Computed values

r²SCAN gives a Zn atom (bonded to 5 O; to 4 O without the defect; 3.95 Å from the defect) at an O vacancy holding two H (charge 0; as two H on metals; the missing O was bonded to 1 In and 3 Zn; nearest metals In at 2.0 Å, Zn at 2.1 Å, Zn at 2.1 Å, Zn at 2.3 Å and In at 3.3 Å) in amorphous In-Zn oxide (In:Zn = 1:3) (remark: not checked against measurements; a learned potential made the glass; with the core hole its sign may differ) an initial-state Zn 1s core-level binding energy shift relative to the Zn average in the defect-free film of -0.26 eV and an initial-state ΔBE(Zn 1s) vs. the same atom without the defect of -0.08 eV.

r²SCAN gives a Zn atom (bonded to 4 O; 3.90 Å from the defect) at an O vacancy (charge 0; the missing O was bonded to 1 Ga and 2 Zn; nearest metals Zn at 1.6 Å, Zn at 1.6 Å, Ga at 1.6 Å, Zn at 3.2 Å and Zn at 3.4 Å) in amorphous Ga-Zn oxide (Ga:Zn = 1:5) (remark: not checked against measurements; a learned potential made the glass; with the core hole its sign may differ) an initial-state Zn 1s core-level binding energy shift relative to the Zn average in the defect-free film of -0.22 eV and an initial-state ΔBE(Zn 1s) vs. the same atom without the defect of 0.09 eV.

r²SCAN predicts that a Zn atom (bonded to 4 O; 3.79 Å from the defect) at interstitial H (charge +1; as a hydroxyl; nearest metals Zn at 2.3 Å, Zn at 2.4 Å, Zn at 2.5 Å, In at 2.6 Å and Zn at 2.7 Å) in amorphous In-Zn-O with In:Zn = 1:2 (remark: not checked against measurements; a learned potential made the glass; includes a lasting rearrangement of the glass; without the cell's charged background, about 0.2 eV higher per unit of positive charge; with the core hole its sign may differ) has an initial-state Zn 1s core-level binding energy shift relative to the Zn average in the defect-free film of 0.02 eV and an initial-state ΔBE(Zn 1s) vs. the same atom without the defect of 0.07 eV.

r²SCAN predicts that a Zn atom (neighbours O at 1.96, 2.00, 2.06 and 2.14 Å; H at 1.67 Å; nearest metal In at 3.00 Å; 1.67 Å from the defect) at interstitial H (charge -1; as H on metal; nearest metals Zn at 1.7 Å, In at 1.9 Å, In at 2.7 Å, In at 3.1 Å and In at 3.2 Å) in amorphous In-Zn-O with In:Zn = 2:1 (remark: not checked against measurements; a learned potential made the glass; usually not the lowest form at this charge; without the cell's charged background, about 0.2 eV higher per unit of positive charge; with the core hole its sign may differ) has an initial-state Zn 1s core-level binding energy shift relative to the Zn average in the defect-free film of -0.16 eV and an initial-state ΔBE(Zn 1s) vs. the same atom without the defect of 0.14 eV.

r²SCAN gives a Zn atom (bonded to 5 O; to 6 O without the defect; 3.51 Å from the defect) at an O vacancy holding one H (charge -1; as H on metal; the missing O was bonded to 3 Ga; nearest metals Ga at 1.7 Å, Ga at 1.8 Å, Ga at 2.2 Å, Zn at 2.9 Å and Ga at 3.1 Å) in amorphous Ga-Zn-O with Ga:Zn = 2:1 (remark: not checked against measurements; a learned potential made the glass; metals trap two of the electrons; without the cell's charged background, about 0.2 eV higher per unit of positive charge; with the core hole its sign may differ) an initial-state Zn 1s core-level binding energy shift relative to the Zn average in the defect-free film of -0.06 eV and an initial-state ΔBE(Zn 1s) vs. the same atom without the defect of -0.08 eV.

r²SCAN predicts that a Zn atom (bonded to 4 O; 3.78 Å from the defect) at an O vacancy holding one H (charge +1; as H on metal; the missing O was bonded to 2 Ga and 1 Zn; nearest metals Ga at 1.8 Å, Zn at 2.0 Å, Ga at 3.1 Å, Ga at 3.5 Å and Zn at 3.6 Å) in amorphous Ga-Zn-O with Ga:Zn = 1:1 (remark: not checked against measurements; a learned potential made the glass; without the cell's charged background, about 0.2 eV higher per unit of positive charge; with the core hole its sign may differ) has an initial-state Zn 1s core-level binding energy shift relative to the Zn average in the defect-free film of 0.06 eV and an initial-state ΔBE(Zn 1s) vs. the same atom without the defect of 0.08 eV.

r²SCAN gives a Zn atom (bonded to 4 O; to 5 O without the defect; 3.29 Å from the defect) at interstitial H (charge +1; as a hydroxyl; nearest metals Ga at 2.3 Å, Zn at 2.3 Å, Zn at 2.7 Å, Ga at 2.8 Å and In at 3.0 Å) in amorphous InGaZnO4 of low density (5.53 g/cm³) (remark: not checked against measurements; a learned potential made the glass; without the cell's charged background, about 0.2 eV higher per unit of positive charge; with the core hole its sign may differ) an initial-state Zn 1s core-level binding energy shift relative to the Zn average in the defect-free film of 0.22 eV and an initial-state ΔBE(Zn 1s) vs. the same atom without the defect of 0.21 eV.

r²SCAN predicts that a Zn atom (bonded to 3 O; 3.44 Å from the defect) at an O vacancy (charge 0; the missing O was bonded to 1 Ga and 3 Zn; nearest metals Zn at 1.5 Å, Ga at 1.7 Å, Zn at 2.2 Å, Zn at 2.2 Å and Zn at 3.3 Å) in amorphous Ga-Zn-O with Ga:Zn = 1:2 (remark: not checked against measurements; a learned potential made the glass; with the core hole its sign may differ) has an initial-state Zn 1s core-level binding energy shift relative to the Zn average in the defect-free film of 0.50 eV and an initial-state ΔBE(Zn 1s) vs. the same atom without the defect of -0.01 eV.

r²SCAN predicts that a Zn atom (bonded to 4 O; 2.25 Å from the defect) at interstitial H (charge -1; as H on metal; nearest metals In at 1.8 Å, In at 1.9 Å, Zn at 2.2 Å, Zn at 3.5 Å and In at 3.5 Å) in amorphous In-Zn-O with In:Zn = 5:1 (remark: not checked against measurements; a learned potential made the glass; usually not the lowest form at this charge; without the cell's charged background, about 0.2 eV higher per unit of positive charge; with the core hole its sign may differ) has an initial-state Zn 1s core-level binding energy shift relative to the Zn average in the defect-free film of -0.06 eV and an initial-state ΔBE(Zn 1s) vs. the same atom without the defect of 0.02 eV.